First-principles data

Calculations on orthorhombic Tl2Pu2Br7 (Cmmm, #65) with r2SCAN+U yield a density of states at the Fermi energy of 0.77 per eV per atom. Calculations on monoclinic Ta5Nb4In2 (C2/m, #12) with DFT (r2SCAN) yield a density of states at the Fermi energy of 0.96 per eV per atom.